DFT (r2SCAN) predicts that yttrium at the [1-10] tilt Σ3 (111) symmetric coincidence-site-lattice grain boundary in BCC Mo (Mo substitutional site, 3.8 Å off the boundary plane, 1 solute/0.69 nm²) (remark: this method missed its lab check) has a segregation energy from a substitutional site in bulk Mo (negative if bound) of 0.23 eV.
DFT (r2SCAN) predicts that interfacial Zr in the Mo(110)/Si3N4(0001) coincidence interface (beta polymorph of Si3N4) (area per solute 1.05 nm², supercell with 15:2 surface cells, rotation angle 19.5°, in-plane strains in Si3N4 of 3.6% and 1.5%) (remark: not checked against measurements; an idealized interface, with no sites tried inside the Si3N4) has a segregation energy from a substitutional site in bulk Mo (negative if bound) (most stable site) of -1.65 eV.
DFT (r2SCAN) predicts that Sn at the Mo/TaN coincidence phase boundary, (110) plane of Mo against the Ta-terminated (0001) plane of WC-type TaN (most compressed Mo site, solute density 1/1.05 nm⁻², coincidence cell 15:14, twist 0.4°, ε(TaN) = 1.4%, -0.7%) (remark: not checked against measurements; an idealized interface, with no sites tried inside the TaN) has a segregation energy from a substitutional site in bulk Mo (negative if bound) of 0.08 eV.